Calculations on the (110) surface of tetragonal WSi2 [I4/mmm] (13.7 Å film) with PET-MAD-S 1.6 (machine-learned potential) yield a surface energy of 2.24 J/m2.

Calculations on Ta substituting for Zr in Zr2TiN3 [P-3m1] (1 in 8) with SevenNet-0 (machine-learned potential) yield a substitution energy of 1.18 eV.

Calculations on a 2D slab of Bi4SeS5 [Pm, no. 6] (2-layer slab) with revPBE+D3 (remark: doubtful) yield an electron affinity of 4.99 eV.

Calculations on MoCoB [P-62m, no. 189] with MACE-MPA-0 (machine-learned potential) yield a bulk modulus of 337 GPa.